1. Cs3HgBr5 [Pnma]: r2SCAN+rVV10 mean Bader atomic volume of cesium 39.1 Å3, mean Bader atomic volume of mercury 24.3 Å3, mean Bader atomic volume of bromine 42.1 Å3
2. Hf5Al2C3 [R-3m]: r2SCAN mean Bader atomic volume of hafnium 13.5 Å3, mean Bader atomic volume of aluminum 24.3 Å3, mean Bader atomic volume of carbon 13.8 Å3
3. Ti2TaC2 [C2/c]: r2SCAN mean Bader atomic volume of titanium 10.2 Å3, mean Bader atomic volume of tantalum 16.3 Å3, mean Bader atomic volume of carbon 12.8 Å3
4. SrPtBi2 [Cmcm]: r2SCAN+rVV10 mean Bader atomic volume of strontium 21.8 Å3, mean Bader atomic volume of platinum 28.0 Å3, mean Bader atomic volume of bismuth 33.7 Å3
5. TiPd2Au [Pmmn]: r2SCAN mean Bader atomic volume of titanium 9.7 Å3, mean Bader atomic volume of palladium 16.6 Å3, mean Bader atomic volume of gold 18.8 Å3
6. Ca2Cu3ZnGe4 [P-4m2]: r2SCAN mean Bader atomic volume of calcium 13.7 Å3, mean Bader atomic volume of copper 16.0 Å3, mean Bader atomic volume of zinc 15.3 Å3, mean Bader atomic volume of germanium 21.3 Å3
7. BaAg6Zn6 [Immm]: r2SCAN mean Bader atomic volume of barium 24.2 Å3, mean Bader atomic volume of silver 19.4 Å3, mean Bader atomic volume of zinc 15.4 Å3
8. Mg3CuGe2 [Pnma]: r2SCAN mean Bader atomic volume of magnesium 7.0 Å3, mean Bader atomic volume of copper 20.9 Å3, mean Bader atomic volume of germanium 35.3 Å3
9. VP2O7 [P2_1]: r2SCAN+U mean Bader atomic volume of vanadium 6.8 Å3, mean Bader atomic volume of phosphorus 2.8 Å3, mean Bader atomic volume of oxygen 15.6 Å3
10. CuInS2 [R3m]: r2SCAN mean Bader atomic volume of copper 13.5 Å3, mean Bader atomic volume of indium 15.4 Å3, mean Bader atomic volume of sulfur 24.7 Å3
11. SrLaIr2Ga2 [P-3m1]: r2SCAN mean Bader atomic volume of strontium 19.5 Å3, mean Bader atomic volume of lanthanum 21.0 Å3, mean Bader atomic volume of iridium 30.1 Å3, mean Bader atomic volume of gallium 18.6 Å3
12. Sr3Zn3In [C2/m]: r2SCAN mean Bader atomic volume of strontium 23.5 Å3, mean Bader atomic volume of zinc 33.7 Å3, mean Bader atomic volume of indium 34.1 Å3
13. Ca2LaZn4 [Immm]: r2SCAN mean Bader atomic volume of calcium 16.9 Å3, mean Bader atomic volume of lanthanum 24.4 Å3, mean Bader atomic volume of zinc 28.9 Å3
14. Nb2NiZn3 [P6_3/mmc]: r2SCAN mean Bader atomic volume of niobium 16.1 Å3, mean Bader atomic volume of nickel 13.8 Å3, mean Bader atomic volume of zinc 13.1 Å3
15. Cu5SnGe [P4/mmm]: r2SCAN mean Bader atomic volume of copper 13.2 Å3, mean Bader atomic volume of tin 18.7 Å3, mean Bader atomic volume of germanium 15.7 Å3
16. NbVPt2 [P4/mmm]: r2SCAN mean Bader atomic volume of niobium 12.9 Å3, mean Bader atomic volume of vanadium 10.1 Å3, mean Bader atomic volume of platinum 18.7 Å3
17. NaMgTiCl6 [C2/c]: r2SCAN+U mean Bader atomic volume of sodium 9.7 Å3, mean Bader atomic volume of magnesium 5.5 Å3, mean Bader atomic volume of titanium 9.5 Å3, mean Bader atomic volume of chlorine 31.5 Å3
18. Rb2CaVF6 [Fm-3m]: r2SCAN+U mean Bader atomic volume of rubidium 24.2 Å3, mean Bader atomic volume of calcium 11.2 Å3, mean Bader atomic volume of vanadium 10.1 Å3, mean Bader atomic volume of fluorine 15.1 Å3
19. Zr3PtO [Cmcm]: r2SCAN mean Bader atomic volume of zirconium 15.5 Å3, mean Bader atomic volume of platinum 28.1 Å3, mean Bader atomic volume of oxygen 10.9 Å3
20. NaSrInI4 [Imma]: r2SCAN+rVV10 mean Bader atomic volume of sodium 11.0 Å3, mean Bader atomic volume of strontium 21.0 Å3, mean Bader atomic volume of indium 31.5 Å3, mean Bader atomic volume of iodine 56.0 Å3
21. Am3Si6N11 [P4bm]: r2SCAN mean Bader atomic volume of americium 18.3 Å3, mean Bader atomic volume of silicon 3.1 Å3, mean Bader atomic volume of nitrogen 15.6 Å3
22. AgAl2O2(PO4) [C2/c]: r2SCAN mean Bader atomic volume of silver 19.7 Å3, mean Bader atomic volume of aluminum 3.4 Å3, mean Bader atomic volume of phosphorus 2.7 Å3, mean Bader atomic volume of oxygen 15.0 Å3
23. Ba2AgBiO6 [C2/m]: r2SCAN mean Bader atomic volume of silver 14.1 Å3, mean Bader atomic volume of barium 23.2 Å3, mean Bader atomic volume of bismuth 12.7 Å3, mean Bader atomic volume of oxygen 13.9 Å3
24. Pd2PtAu8 [C2/m]: r2SCAN mean Bader atomic volume of palladium 15.3 Å3, mean Bader atomic volume of platinum 17.2 Å3, mean Bader atomic volume of gold 17.1 Å3
25. SrYNiSe3 [C2/m]: r2SCAN mean Bader atomic volume of strontium 19.4 Å3, mean Bader atomic volume of yttrium 14.8 Å3, mean Bader atomic volume of nickel 14.5 Å3, mean Bader atomic volume of selenium 32.4 Å3
26. ScPd2ZnAl2 [P-3m1]: r2SCAN mean Bader atomic volume of scandium 11.1 Å3, mean Bader atomic volume of palladium 26.0 Å3, mean Bader atomic volume of zinc 14.4 Å3, mean Bader atomic volume of aluminum 9.2 Å3
27. YMg7Ni5 [Imm2]: r2SCAN mean Bader atomic volume of yttrium 17.5 Å3, mean Bader atomic volume of magnesium 7.9 Å3, mean Bader atomic volume of nickel 28.3 Å3
28. Ca3Ni6Sb5 [Pmmn]: r2SCAN mean Bader atomic volume of calcium 13.6 Å3, mean Bader atomic volume of nickel 15.7 Å3, mean Bader atomic volume of antimony 26.8 Å3
29. Rb3TbSc2Se6 [C2/m]: r2SCAN+rVV10 mean Bader atomic volume of rubidium 27.4 Å3, mean Bader atomic volume of terbium 16.9 Å3, mean Bader atomic volume of scandium 11.1 Å3, mean Bader atomic volume of selenium 36.1 Å3
30. LaMg2SnGe [I4mm]: r2SCAN mean Bader atomic volume of lanthanum 25.9 Å3, mean Bader atomic volume of magnesium 7.4 Å3, mean Bader atomic volume of tin 43.2 Å3, mean Bader atomic volume of germanium 38.8 Å3
31. YPd4Al8 [I4/mmm]: r2SCAN mean Bader atomic volume of yttrium 15.7 Å3, mean Bader atomic volume of palladium 25.4 Å3, mean Bader atomic volume of aluminum 11.4 Å3
32. ScHf2ZrAs4 [P2/m]: r2SCAN mean Bader atomic volume of scandium 11.0 Å3, mean Bader atomic volume of hafnium 14.2 Å3, mean Bader atomic volume of zirconium 14.5 Å3, mean Bader atomic volume of arsenic 26.5 Å3